DFT results

At the HSE06 + SOC level, RuAsP in Pmn21 shows an intrinsic S at 600 K of 315 μV/K and an intrinsic S at 900 K of 178 μV/K.